| crystal | space group | theory | result |
|---|---|---|---|
| TaVB | Pnma | r2SCAN | heat of formation -0.65 eV atom⁻¹ |
| Ni2LaSi | R-3m | r2SCAN | La 5d contribution to N(E_F) in states per eV per La atom 0.68; La 4f contribution to N(E_F) in states per eV per La atom 0.065; Ni 3d contribution to N(E_F) in states per eV per Ni atom 0.44; Si 3p contribution to N(E_F) in states per eV per Si atom 0.36 |